Calculations on the recoil ejection of F from the surface of aminated monoclinic HfO2(001), with 3.8 bridging NH2 and 3.8 bridging OH per nm², then modified (added HF: 0.9 per nm²) (10.18 eV primary knock-on atom F, 1.60 Å deeper than the outermost atom, 2 F–Hf bonds to the slab, directed along the normal toward vacuum, 1.06 nm² cell, 0 K, one simulation) with r2SCAN molecular dynamics (remark: the fragment may still share charge with the slab where its flight was stopped) yield a perpendicular kinetic energy E⊥ of F at 42.93 fs of 4.80 eV, a perpendicular kinetic energy E⊥ of F at 49.37 fs of 4.40 eV, a perpendicular kinetic energy E⊥ of F at 57.42 fs of 3.98 eV, a perpendicular kinetic energy E⊥ of F at 65.81 fs of 3.64 eV and a perpendicular kinetic energy E⊥ of F at 74.47 fs of 3.42 eV.